1. FrInTe2 (space group P63/mmc), on the lattice of FrLuTe2: r²SCANh calculated bandgap 1.25 eV
2. triclinic Zn2GeSiSb3As (space group #1): HSE volume 26.5 Å3/atom
3. Cd2MnI6 (space group P-31m): HLE17 magnetic moment 0.56 μB/atom
4. rhombohedral FeSi (space group #166): LDA density of states N(E) averaged over approximately E_F ± 0.4 eV 0.506 states/eV per atom
5. Zn5S3Te2 (space group C2), -1.5% uniaxial strain along [010]: GGA-PBEsol lowest zone-centre optic mode frequency (negative when imaginary) 72.53 cm-1
6. trigonal IrBaSiO6 (space group #149), -1% uniaxial strain along [11-20]: r²SCAN length of lattice vector c 5.820 Å, density 6.066 g/cm³, average distance from each atom to its closest neighbor 1.903 Å, minimum first-shell distance around O 1.786 Å, maximum first-shell O–neighbour separation r_max 1.933 Å, average transverse strain 0.349 %
7. CuAuGa2S4 (space group I-4), on the lattice of CuAuAl2S4: M06-2X calculated minimum direct energy gap 4.766 eV
8. tetragonal Mg4CdO5 (space group #119), +6.75% shear strain between [001] and [100]: GGA-PBEsol calculated minimum direct energy gap 1.786 eV